Calculated properties

- amorphous InGaZnO4 with 6.9 OH per nm², reaction O-H* + O-AlEt2* → (O)2AlEt* + C2H6 (later ligand exchange; following O-H* + AlEt3 → O-AlEt2* + C2H6; the grafted Al is bonded to one O and one OH of the surface), 1.16 nm² cell: r²SCAN+rVV10 (remark: not checked against measurements; one patch of a glass that a learned potential made; other bonds change too) ΔE to the non-interacting products (reaction energy) 1.10 eV